Q: What does r2SCAN give for Zn substituting for Al in Sr2AlNbO6 (Fm-3m) (1 in 4)?
A: The ΔE_sub is 6.52 eV.

Q: What does HSE06 give for substitutional lead on the antimony site in Cu5Sb (C2/m, no. 12) (1 in 6) (remark: doubtful: it includes the strain energy of another functional's geometry)?
A: The ΔE_sub is 0.66 eV.